zircon-type hafnium silicate, manganese at the hafnium position, charge 0, spin 3/2, about C2v symmetry, nucleus: O with 1 Si at 1.64 Å, 1 Mn at 2.10 Å and 1 Hf at 2.27 Å, 2.1 Å from the atom with the most spin, mean of 2 alike
functional: PBEsol on HSE06 geometries
isotropic ¹⁷O hyperfine coupling a: -6.73 MHz
axial ¹⁷O hyperfine coupling b (A∥ = a + 2b): 1.89 MHz
quadrupole coupling eQVzz/h of ¹⁷O: -4.50 MHz
net spin on the atom (in its Voronoi cell): 0.021 electrons

rearranged amorphous Si3N4 with NH2 and NH groups, one impact of a neutral 50 eV Ar atom, incident at 55° from the normal, on a line that passes 1.34 Å from H 2.4 Å below the top and 1.36 Å from N 3.0 Å below the top, slab at 0 K, depths below the host's highest atom, negative above it
functional: r2SCAN molecular dynamics
remark: one trajectory, not a mean; a learned potential made the glass
distance from the projectile to its nearest atom (at 151 fs): 3.48 Å

amorphous 2:1:3 indium-gallium-zinc oxide, O atom (bonded to 1 In and 3 Zn; 3.30 Å from the defect) at an O vacancy (charge 0; the missing O was bonded to 3 In and 1 Zn; nearest metals Zn at 1.9 Å, In at 1.9 Å, In at 2.1 Å, In at 2.3 Å and Ga at 3.3 Å)
functional: r²SCAN
remark: such values missed their lab check; a learned potential made the glass
quadrupole coupling C_Q of ¹⁷O: -1.15 MHz
field-gradient asymmetry η: 0.35

amorphous 1:4:1 indium-gallium-zinc oxide, H atom (neighbours Ga at 1.59 Å (which has 3 O), Ga at 2.14 Å (2 O); nearest O at 2.64 and 2.88 Å) at an O vacancy holding one H (charge -1; as H on metal; the missing O was bonded to 3 Ga; nearest metals Ga at 1.5 Å, Ga at 2.1 Å, Ga at 2.4 Å, Ga at 3.7 Å and Ga at 3.8 Å)
functional: LAK on r2SCAN geometries
remark: such values missed their lab check, which had only other elements; a learned potential made the glass; metals trap two of the electrons, and in HSE06 such forms are almost never as stable as charge +1
quadrupole coupling C_Q of ²H: 0.077 MHz
field-gradient asymmetry η: 0.07

clean W(110) surface, surface W atom (bonded to 10 W, and to Cl and W of the adsorbate; 0.1 Å above the adsorbate-free surface's top heavy atom; one of 4 alike) beside reacted WCl6 (split into Cl4W (on W) and 2 × Cl (on W)), coverage 0.88 per nm²
functional: r2SCAN+rVV10
remark: other products may be lower
shortest bond length W-W: 2.69 Å
longest bond length W-W: 3.19 Å
bond length W-Cl (to the adsorbate): 2.56 Å
bond length W-W (to the adsorbate): 2.95 Å

Cl/Si(100)-(2×1) with Cl-Si-Si-Cl dimers, etch step FNO(g) → F (held as an anion, near the surface but with no covalent bond to it) + NO (near the surface, with no covalent bond to it), with none of the surface's bonds parted, where the NO is held as a cation (the first reaction of FNO near the Si-Si back bond of (*Si)2(*SiCl)SiCl), 1.18 nm² cell
functional: HSE06-D3(BJ)//r2SCAN+rVV10
remark: not checked against measurements
adsorption energy before reaction (negative if bound): 0.05 eV
reaction energy (from the separated reactants to the product): 0.04 eV

O vacancy near the interface of orthorhombic Hf0.5Zr0.5O2(100) on amorphous SiO2, 5.7 Å into the amorphous SiO2 from interface 1
functional: r²SCAN
remark: one site in one model; shallow levels aren't counted; includes a wider rearrangement of the stack
stable charge with the Fermi level at the VBM of orthorhombic Hf0.5Zr0.5O2: 2 e
stable charge with the Fermi level at the CBM of orthorhombic Hf0.5Zr0.5O2: 0.00 e

5-atom Fe cluster on bare CoSi2(111), ending in a Si-Co-Si trilayer, lowest heaped or upright form
functional: r2SCAN+rVV10
shortest Fe-Fe distance within the cluster: 2.28 Å
shortest distance to a surface Si atom: 2.30 Å
net Bader charge on the cluster: 0.83 e
net Hirshfeld spin moment on the cluster: 14.1 μB
adhesion energy against the free cluster frozen in this shape (positive if bound): 13.49 eV